Sr<sub>5</sub>GeTe<sub>3</sub> (Cmcm) / r²SCAN+rVV10 / volume: 37.9 Å³/atom
Cu<sub>3</sub>La<sub>4</sub>Si<sub>3</sub>HI (P3m1) / r2SCAN meta-GGA / volume: 22.2 Å³/atom
Ca<sub>2</sub>Ge<sub>3</sub>O<sub>8</sub> (C2/m), (021) facet / r2SCAN meta-GGA / surface energy: 0.99 J/m2
Ni<sub>6</sub>AcLa<sub>2</sub>B<sub>6</sub>C<sub>3</sub> (I4/mmm) / r2SCAN meta-GGA / bulk modulus: 169 GPa